Simulation summary

- cubic actinium arsenide AcAs (space group Fm-3m, no. 225): r²SCAN+rVV10 crystal density 7.59 g/cm^3, energy above the lowest-energy combination of other phases -429 meV/atom, cohesive energy 5.23 eV/atom
- rhombohedral SrNi$_2$(AsO$_4$)$_2$ (space group R-3, no. 148): r²SCAN+U crystal density 5.11 g/cm^3, energy above the lowest-energy combination of other phases 5 meV/atom
- trigonal calcium magnesium cadmium oxide Ca$_7$Mg$_4$CdO$_{12}$ (space group P3m1, no. 156): PBE0 crystal density 3.88 g/cm^3, energy above the lowest-energy combination of other phases 79 meV/atom
- cubic barium strontium uranium oxide Ba$_2$SrUO$_6$ (space group Fm-3m, no. 225): DFT-r2SCAN crystal density 6.53 g/cm^3, energy above the lowest-energy combination of other phases 74 meV/atom, cohesive energy 6.11 eV/atom
- epsilon-hafnium dihydride (space group I4/mmm, no. 139): DFT-r2SCAN crystal density 11.59 g/cm^3, cohesive energy 4.21 eV/atom, DOS(E$_F$) 0.156 per eV per atom; vs experiment: density 11.4 g/cm³
- orthorhombic thallium zinc telluride Tl$_2$ZnTe$_2$ (space group Ibam, no. 72): r²SCAN+rVV10 crystal density 7.36 g/cm^3, energy above the lowest-energy combination of other phases 50 meV/atom, cohesive energy 2.65 eV/atom
- In4Si2O8(OH)F3 (space group Pc): DFT-r2SCAN crystal density 5.29 g/cm^3, energy above the lowest-energy combination of other phases 42 meV/atom, cohesive energy 4.94 eV/atom
- Hf3Nb2Ga3 (space group P63/mcm): DFT-r2SCAN crystal density 10.53 g/cm^3, energy above the lowest-energy combination of other phases -59 meV/atom, cohesive energy 5.62 eV/atom, DOS(E$_F$) 0.36 per eV per atom